Computed values

hexagonal VSi2, +1% biaxial (11-20) strain at constant perpendicular cell length
functional: SCAN
electronic density of states near the Fermi level (within about 0.2 eV): 0.563 states/eV per atom

Ta2Nb4FeIr in Pm
functional: DFT (LDA)
electronic density of states near the Fermi level (within about 0.2 eV): 0.668 states/eV per atom